Within optB88-vdW on rev-vdW-DF2 geometries, an ordered monolayer of the amine C6H7N (R-NH2 → RNH2*, R = phenyl) on bare monoclinic ZrO2(001) (remark: not checked against measurements; the surface may rebuild to a lower form; a small difference, which magnifies errors; at one density or more, includes a rearrangement of the surface) is found to have a grafting energy per additional molecule between grafting densities of 2.48 and 3.73 nm⁻² (negative = favourable) of -1.7 eV.
The band of the Si-O stretch of OH bonded to Si (mixed with the motion of the slab's own bonds; bend of OH bonded to Si; the higher in wavenumber of 2 such; 5 modes per cell) at the reacting site after the step O-H* + HfCp2Cl2 → O-Hf(C5H5)2Cl* + HCl on α-cristobalite SiO2(101) slab bearing 4.9 single silanols (≡Si-OH) per square nanometer of surface (1.6 nm² cell) was studied in DFT (PBEsol) (remark: not checked against measurements; the product may have lower forms; rough, from few k-points), where its IIR per cell (in-plane, x + y) equals 400 km/mol.
Within PBEsol on r²SCAN geometries, amorphous Y2O3 with one added In atom (charge +1, mean over cells) (remark: not checked against measurements; a learned potential made the glass) is found to have a diffusion barrier for 10 Å of travel starting at the global-minimum site of 3.53 eV.
Within HSE06-D3(BJ)//r²SCAN+rVV10, the reaction AsH3(g) → AsH2* + H* (dissociative adsorption; AsH2 goes to the In atom and H to the As atom) at two bonded surface atoms (bare In and bare As) on clean GaAs (110) facet (1.35 nm² cell) (remark: not checked against measurements) is found to have an E_ads before reaction (negative = bound) of -0.79 eV and a reaction energy from separated reactants to product of -0.85 eV.